## CH$_3$NCH$_2$* → CH$_3$NCH* + H* on Rh(111)
optB88-vdW//rev-vdW-DF2 results
remark: not checked against measurements
reaction energy for separately adsorbed reactants and products: -0.18 eV

## 4H-SiC [P63mc], Hf on Si's site, 4H polytype, charge 0, on the Si site with 4 C at 1.88 to 1.89 Å, atom: C with 4 Si at 1.91 to 1.92 Å, 3.0 Å from the defect
HSE06 ΔSCF on r2SCAN geometries results
remark: such values missed their lab check
ΔE$_B$(C 1s) relative to the same site in the perfect lattice: 0.22 eV
C 1s binding energy minus its site-averaged value in the defect-free lattice: 0.24 eV

## Ta-doped polar orthorhombic (Pca2_1) ZrO$_2$ with Ta on 12.5% of the cation sites and compensating vacancies on 3.12% of the cation sites, fully relaxed, single Zr$_{27}$Ta$_4$O$_{64}$ SQS
r²SCAN results
remark: not checked against measurements
arithmetic mean of the Voigt and Reuss bulk moduli: 187 GPa
shear modulus (Voigt–Reuss–Hill average): 98 GPa

## the reaction cyclo[CH(SiH2)CHCHCHCH]* → cyclo[CH(SiH)CHCHCHCH]* + H* on Si-terminated ZrSi2(021) (axes c < a < b)
r2SCAN+rVV10//rev-vdW-DF2 results
remark: not checked against measurements
reaction energy for separately adsorbed reactants and products: -0.35 eV